DFT results

We ran B1WC on PtTeSe$_3$S (P1, triclinic) (remark: doubtful: it includes the strain energy of another functional's geometry) and found that its alloy formation enthalpy from the C2/m parent compounds PtTeSe$_4$ and PtTeS$_4$ is 1.322 meV atom⁻¹.

When ordered PtTeSe$_{2.5}$S$_{1.5}$ (P1, triclinic) is calculated with PET-OMat-S (machine-learned potential) (remark: doubtful: it includes the strain energy of another functional's geometry), the alloy formation enthalpy from the C2/m parent compounds PtTeSe$_4$ and PtTeS$_4$ is 1.993 meV atom⁻¹.

We ran optB88-vdW on PtTeSeS$_3$ (P$\bar{1}$, triclinic) (remark: doubtful: it includes the strain energy of another functional's geometry) and found that its alloy formation enthalpy from the C2/m parent compounds PtTeSe$_4$ and PtTeS$_4$ is -0.505 meV atom⁻¹.